First-principles data

Task: estimate the r2SCAN (VASP) result for O/Re(0001) at +0.5% strain.
Answer: adsorption energy ΔE_O at θ = 1/4 ML -3.80 eV and work function shift at 1/4 ML coverage 0.14 eV

Q: What does r2SCAN (our DFT code, on a learned potential's structure, mesh ang: 28, transmission mesh ang: 130) give for a Mo Σ3(111) grain boundary with a vacancy at the loose site?
A: The resistance-area product is 0.753 fΩ m².

Q: What does r2SCAN (VASP, on a learned potential's structure, cutoff ev: 450, mesh ang: 32, semicore: True) give for a (10-11) Ru grain boundary containing one C atom in each of interstitial voids 1 and 2?
A: The segregation energy per defect is -0.48 eV.

Task: estimate the BEEF-vdW (VASP, free layers: 2, k points: 12, layers: 4) result for O2 on Ru(0001), with oxygen at 1/2 ML.
Answer: barrier to O$_{2}$ dissociation 0.00 eV, energy of dissociative adsorption of O$_{2}$ -3.30 eV and work function Φ before O$_{2}$ reaches the surface 6.19 eV

Task: estimate the CCSD(T) at the basis limit result for the reaction in which BF inserts into the bond between H$_{3}$SiH$_{2}$Si and NH$_{2}$.
Answer: ΔE‡ for insertion 15.71 kJ mol⁻¹ and Δ$_{r}$E -263.83 kJ mol⁻¹

Task: estimate the HSE06 (VASP, unrelaxed, k points: 2) result for the B-doped a-Ti$_{0.50}$Si$_{0.50}$/Si contact (sample 22, dopant on Si site 2 in plane 3, with 4 Si neighbors).
Answer: ΔE$_{seg}$ (bulk reference) -0.6 eV and electron injection barrier shift 0.739 eV

Task: estimate the the mean of r2SCAN and BEEF-vdW result for adsorbed oxygen on a single-layer Sc skin on Zr(0001) (slab strained by -1.6%) (remark: may be unconverged).
Answer: work function shift at 1/4 ML coverage -0.19 eV

Task: estimate the HSE06 (our DFT code, on a learned potential's structure, mesh ang: 24) result for the Ir Σ11(113) grain boundary with Si substituted at the tight site.
Answer: segregation energy per defect -0.17 eV

Task: estimate the r2SCAN (VASP, unrelaxed, k points: 4) result for the P impurity occupying Si site 1 in atomic plane 1 of an amorphous Ti$_{0.50}$(Si,Ge)0.50 contact to Si$_{0.5}$Ge$_{0.5}$ (sample 3, neighbouring atoms: 1 Ti, 1 Ge and 2 Si).
Answer: ΔE$_{seg}$ (bulk reference) -1.12 eV and electron injection barrier shift -0.141 eV

Q: What does r2SCAN (VASP, unrelaxed, k points: 2) give for substitutional B on Ge site 3 of plane 5, with 1 Ge and 3 Si nearest neighbors, in sample 4 of an amorphous Ti$_{0.50}$(Si,Ge)0.50 contact to Si$_{0.5}$Ge$_{0.5}$?
A: The ΔE$_{seg}$ (bulk reference) is -0.19 eV and the electron injection barrier shift is 0.820 eV.

Q: What does a tunnelling model on HSE06 + spin-orbit coupling give for substitutional Se on Si site 2 (1 Ge and 3 Si neighbors) in layer 3 of the a-Ti$_{0.33}$(Si,Ge)0.67/Si$_{0.5}$Ge$_{0.5}$ interface (sample 4)?
A: The log10 of the specific contact resistance in Ω cm² is -9.18.

Task: estimate the r2SCAN result for the B-doped a-Ni$_{0.50}$Si$_{0.50}$/Si contact (sample 1, dopant on Si site 1 in plane 4, with 4 Si neighbors).
Answer: volume change on adding the dopant -10.2 Å^3, residual energy E$_{res}$ after removing the dopant 0.00040 eV and size of the volume change retained after the dopant is taken out 0.052 Å^3